According to an optimally tuned hybrid with spin-orbit coupling, AgTlTe in Pnma has a calculated energy band gap of 0.77 eV.
At the r2SCAN+rVV10 level, MnTiSb₂ in P3̄m1 shows a ρ_calc of 6.69 g/cm³, a decomposition energy ΔEd (compound minus competing phases) of -13 meV atom⁻¹, a cohesive energy of 3.91 eV per atom and a DOS at the Fermi level of 0.45 per eV per atom.
According to r2SCAN, Li2Mn2O3 in I-4m2 has a ρ_calc of 3.83 g/cm³, a decomposition energy ΔEd (compound minus competing phases) of 56 meV atom⁻¹ and a cohesive energy of 4.49 eV per atom.
At the a learned potential, which relaxed it where DFT didn't level, PbMn2O4 in Ama2 shows a volume of the structure optimised with an ML potential alone of 12.27 A^3/atom, a formation energy of the structure optimised solely with a machine-learnt potential of -1.727 eV per atom and a ML-potential energy above competing phases at the potential's own optimised structure of 59 meV atom⁻¹.
According to r2SCAN, cubic BiRb₃ in Fm3̄m has a mean atomic volume of 45.5 A^3/atom.
According to r2SCAN+rVV10, Tl3W2Br9 in P-3m1 has a ρ_calc of 6.75 g/cm³ and a cohesive energy of 3.27 eV per atom.
At the r2SCAN level, NiCuLaBaO₅ in P4/mmm shows an enthalpy of formation of -2.15 eV per atom.
According to r2SCAN+rVV10, FeRuSi in P3m1 has a total magnetic moment per atom of 0.00 μ_B/atom.
At the r2SCAN+U level, KMn5O10 in C2/m (remark: the magnetic order is undecided) shows a total magnetic moment per atom of 0.50 μ_B/atom.
At the HSEsol level, LaCsPo₂ in R3m shows a mean atomic volume of 44.7 A^3/atom.
At the r2SCAN level, Na3La2(BO3)3 in Amm2 shows a calculated Eg (direct) of 4.42 eV.
According to PBE, GaMo₅Li₂ in I4/mmm has a ρ_calc of 7.91 g/cm³, a decomposition energy ΔEd (compound minus competing phases) of 504 meV atom⁻¹, a cohesive energy of 4.28 eV per atom and a DOS at the Fermi level of 0.84 per eV per atom.
According to PBE, FeMnVSi in P4/nmm has a ρ_calc of 7.08 g/cm³, a decomposition energy ΔEd (compound minus competing phases) of -53 meV atom⁻¹, a cohesive energy of 5.24 eV per atom and a DOS at the Fermi level of 0.14 per eV per atom.
At the r2SCAN level, SnCo₃Ti₂ in P3̄m1 shows a mean atomic volume of 13.7 A^3/atom.
At the r2SCAN level, WNpUB₆ in Pbam shows a total magnetic moment per atom of 0.00 μ_B/atom.
According to r2SCAN, ZnRhRuV in P4/nmm has a shear modulus of elasticity of 108 GPa and an elastic modulus (E) of 282 GPa.